{"compound": "MgCuZn2", "space_group": "I4/mmm", "method": "DFT-r2SCAN", "density of states within about 0.2 eV of the Fermi energy [states/eV per atom]": 0.227, "Fermi velocity averaged over the Fermi surface [10⁵ m/s]": 11.13, "direction-averaged Drude plasma frequency [eV]": 7.732, "basal-plane Drude plasma energy ħω_p [eV]": 8.165, "Drude ħω_p (c-axis component) [eV]": 6.785, "direction-averaged ρλ [10⁻¹⁶ Ω m²]": 10.31}
{"compound": "ordered Mg0.75Hg0.25O", "space_group": "Pmm2, No. 25", "method": "DFT-r2SCAN", "density of states within about 0.2 eV of the Fermi energy [states/eV per atom]": 0.016}
{"compound": "Pt7Sn", "space_group": "Fm-3m, No. 225", "method": "DFT-r2SCAN", "density of states within about 0.2 eV of the Fermi energy [states/eV per atom]": 1.065}
{"compound": "TiNiSi4", "space_group": "P4/mmm, No. 123", "method": "SCAN+rVV10", "density of states within about 0.2 eV of the Fermi energy [states/eV per atom]": 0.348}
{"compound": "ZrVRu2", "space_group": "P4/mmm, No. 123", "method": "DFT-r2SCAN", "density of states within about 0.2 eV of the Fermi energy [states/eV per atom]": 1.154, "Fermi velocity averaged over the Fermi surface [10⁵ m/s]": 2.412, "direction-averaged ρλ [10⁻¹⁶ Ω m²]": 9.487, "basal-plane resistivity scaling figure of merit (ρ_0λ) [10⁻¹⁶ Ω m²]": 10.84, "ρ_0 × λ (∥ c) [10⁻¹⁶ Ω m²]": 7.588}
{"compound": "Ag3TiAl4", "space_group": "P4/mmm, No. 123", "method": "TM", "density of states within about 0.2 eV of the Fermi energy [states/eV per atom]": 0.419}
{"compound": "Ta2W3Nb2", "space_group": "R-3m, No. 166", "method": "DFT-HSE06", "density of states within about 0.2 eV of the Fermi energy [states/eV per atom]": 0.715}
{"compound": "TiMo7", "space_group": "Im-3m", "method": "r2SCAN+SOC", "density of states within about 0.2 eV of the Fermi energy [states/eV per atom]": 0.468}
{"compound": "AlPt2Zn2Ga2", "space_group": "R-3m", "method": "SCAN", "density of states within about 0.2 eV of the Fermi energy [states/eV per atom]": 0.289}
{"compound": "Ta5NbC3", "space_group": "P3m1", "method": "DFT-PBEsol", "density of states within about 0.2 eV of the Fermi energy [states/eV per atom]": 0.242, "G_VRH [GPa]": 144.2, "E_VRH [GPa]": 366.2, "C11 [GPa]": 485.3, "C12 [GPa]": 165.2, "C13 [GPa]": 145.1}
{"compound": "BaLaCu2Ge2", "space_group": "P-3m1, No. 164", "method": "DFT-r2SCAN", "density of states within about 0.2 eV of the Fermi energy [states/eV per atom]": 0.465, "direction-averaged Drude plasma frequency [eV]": 3.260, "basal-plane Drude plasma energy ħω_p [eV]": 3.932, "Drude ħω_p (c-axis component) [eV]": 0.988, "direction-averaged ρλ [10⁻¹⁶ Ω m²]": 25.27, "basal-plane resistivity scaling figure of merit (ρ_0λ) [10⁻¹⁶ Ω m²]": 17.66}
{"compound": "MoMn2Al", "space_group": "Fm-3m, No. 225", "method": "r2SCAN+SOC", "remark": "doubtful", "density of states within about 0.2 eV of the Fermi energy [states/eV per atom]": 0.423, "maximum site-projected spin moment [μ_B]": 3.411, "largest single-atom μ_orb (magnitude) [μ_B]": 0.008}
{"compound": "Zr2NiGe", "space_group": "P21/m, No. 11", "method": "N12", "density of states within about 0.2 eV of the Fermi energy [states/eV per atom]": 0.987}
{"compound": "Sr2Au", "space_group": "Fm-3m, No. 225", "method": "DFT (LDA)", "density of states within about 0.2 eV of the Fermi energy [states/eV per atom]": 0.989, "Fermi velocity averaged over the Fermi surface [10⁵ m/s]": 3.842}
{"compound": "AlB", "space_group": "R3m, No. 160", "method": "DFT-PBEsol", "density of states within about 0.2 eV of the Fermi energy [states/eV per atom]": 0.197, "Fermi velocity averaged over the Fermi surface [10⁵ m/s]": 11.44, "direction-averaged Drude plasma frequency [eV]": 8.283, "basal-plane Drude plasma energy ħω_p [eV]": 7.854, "Drude ħω_p (c-axis component) [eV]": 9.080, "direction-averaged ρλ [10⁻¹⁶ Ω m²]": 9.071}
{"compound": "HfMnAu4", "space_group": "P4/mmm, No. 123", "method": "r2SCAN+SOC", "density of states within about 0.2 eV of the Fermi energy [states/eV per atom]": 0.330, "maximum site-projected spin moment [μ_B]": 4.195, "largest single-atom μ_orb (magnitude) [μ_B]": 0.009}
{"compound": "CaAuZn2Si", "space_group": "I4mm, No. 107", "system": "-2.4% uniaxial strain along [100]", "method": "DFT-HSE06", "density of states within about 0.2 eV of the Fermi energy [states/eV per atom]": 0.278, "strain energy per atom [meV atom⁻¹]": 3.770, "tension-positive uniaxial stress [GPa]": -2.618}
{"compound": "Zr2Bi", "space_group": "I4/mmm, No. 139", "system": "on the lattice of Ti2Bi", "method": "r2SCAN+rVV10", "density of states within about 0.2 eV of the Fermi energy [states/eV per atom]": 0.766}
{"compound": "LaPdTe", "space_group": "P-6m2, No. 187", "method": "rev-vdW-DF2", "density of states within about 0.2 eV of the Fermi energy [states/eV per atom]": 0.795, "Fermi velocity averaged over the Fermi surface [10⁵ m/s]": 3.407, "G_VRH [GPa]": 35.77, "E_VRH [GPa]": 93.45, "C11 [GPa]": 144.8, "C12 [GPa]": 83.52}
{"compound": "LiCu3", "space_group": "Pmm2, No. 25", "system": "on the lattice of PdCu3", "method": "DFT-r2SCAN", "density of states within about 0.2 eV of the Fermi energy [states/eV per atom]": 0.299, "direction-averaged Drude plasma frequency [eV]": 7.314, "direction-averaged ρλ [10⁻¹⁶ Ω m²]": 8.807}
{"compound": "Ag2Zn4AlSi", "space_group": "P-6m2", "method": "r2SCAN+SOC", "density of states within about 0.2 eV of the Fermi energy [states/eV per atom]": 0.281}
{"compound": "BaSrZnSi", "space_group": "R3m, No. 160", "method": "DFT-PBEsol", "density of states within about 0.2 eV of the Fermi energy [states/eV per atom]": 0.538, "Fermi velocity averaged over the Fermi surface [10⁵ m/s]": 2.601, "G_VRH [GPa]": 14.83, "E_VRH [GPa]": 37.25, "C11 [GPa]": 75.40, "C12 [GPa]": 11.98}
{"compound": "LaRu2GeP", "space_group": "I4mm, No. 107", "method": "DFT-HSE06", "density of states within about 0.2 eV of the Fermi energy [states/eV per atom]": 0.332, "G_VRH [GPa]": 92.97, "E_VRH [GPa]": 227.0, "C11 [GPa]": 302.2, "C12 [GPa]": 106.2, "C13 [GPa]": 78.08}
{"compound": "VRu", "space_group": "P4/mmm, No. 123", "method": "rMS-RPBEl", "density of states within about 0.2 eV of the Fermi energy [states/eV per atom]": 1.570, "Fermi velocity averaged over the Fermi surface [10⁵ m/s]": 3.121}